DFT results

With r²SCAN with HSE06 band edges, we obtain for ZrSi/H-terminated diamond(111) (remark: this method failed its lab check) an electron barrier of 4.12 eV and a hole barrier of 1.17 eV.